Simulation summary

YScS3 [Pnma] was studied in HSE06, where its theoretical Eg equals 2.8 eV.

Zn4N2BrCl [P2_1] was studied in r2SCAN, where its net spin moment equals 0.0 μ_B/atom.

Al6NaGe [Cmcm] (wavelength: 633, thickness: 10) was studied in r²SCAN+rVV10, from the optical spectrum, where its free-carrier plasma energy equals 6.30 eV.

Within r2SCAN, PdFeAc2O6 [C2/m] is found to have a maximum local moment m_max of 3.62 μ_B, a volume magnetization μ0M of 0.00 T and an energy of the lowest non-ferromagnetic order relative to the ferromagnetic state of -13 meV per magnetic atom.